With DFT-PBEsol, we obtain for orthorhombic Fe2Mg3MnPt6 (Cmmm, no. 65) (remark: not the ground state; doubtful: it relaxed to a cell whose proportions differ from the given one's by over 8%) a mixing enthalpy with respect to P4/mmm MgFePt2 and P4/mmm MgMnPt2 of 7.162 meV atom⁻¹, a polycrystalline Poisson's ratio ν (Hill average) of 0.302, an isotropic aggregate V_P of 4.434 km/s, a polycrystalline transverse sound velocity of 2.362 km/s and a θ_D^el of 322.0 K.